First-principles data

We ran HSE on InGaS₂ (Pmn2₁) and found that its theoretical band gap is 2.8 eV. We ran HSE on NaNpGeO₆ (P312) and found that its theoretical least direct gap is 2.92 eV. When NbSe₂Br₂ (P-1) is calculated with r²SCAN+D4, the theoretical least direct gap is 1.29 eV. When Mn₃Se₂S (Cmcm) is calculated with r²SCAN, the volume is 19 Å³/atom. We ran GGA-PBE on Ba₂YInSe₂S₃ (Cmc2₁) and found that its net moment is 0.0 μB/atom. When Eu₂IBrF₂ (P4/nmm) is calculated with r²SCAN+U, with Eu²⁺ and U = 5 eV, the position of the lowest empty 4f level by r2SCAN+U is 11.5 eV and the position of the highest filled 4f level by r2SCAN+U is 0.9 eV. When Zr₅Os₄Cu (P4/nmm) is calculated with r²SCAN, the energy above competing phases is 12 meV/atom, the cohesive energy is 7.00 eV/atom and the states at Fermi level is 0.54 per eV per atom. We ran HSE on Cs₂GeCl₆ (Fm-3m) and found that its theoretical band gap is 3.5 eV.